{"compound": "ZrPtGe", "space_group": "F-43m", "system": "at 300 K", "method": "DFT (r2SCAN)", "median mean free path Λ of thermal energy carriers [nm]": 63, "median heat-carrier speed [km s⁻¹]": 2.4, "median phonon lifetime (heat-carrying modes) [ps]": 22}
{"compound": "K2Zn2Be2Si3O11", "space_group": "Imma, no. 74", "system": "300 K", "method": "DFT (r2SCAN)", "median mean free path Λ of thermal energy carriers [nm]": 26, "median heat-carrier speed [km s⁻¹]": 3.3, "median phonon lifetime (heat-carrying modes) [ps]": 7.8}
{"compound": "InNbO4", "space_group": "Pnc2, no. 30", "system": "300 K", "method": "DFT (r2SCAN)", "median mean free path Λ of thermal energy carriers [nm]": 42, "median heat-carrier speed [km s⁻¹]": 3.0, "median phonon lifetime (heat-carrying modes) [ps]": 12}
{"compound": "Ba3InCl3F6", "space_group": "P63/m, no. 176", "system": "300 K", "method": "DFT (r2SCAN)", "median mean free path Λ of thermal energy carriers [nm]": 23, "median heat-carrier speed [km s⁻¹]": 2.1, "median phonon lifetime (heat-carrying modes) [ps]": 9.5}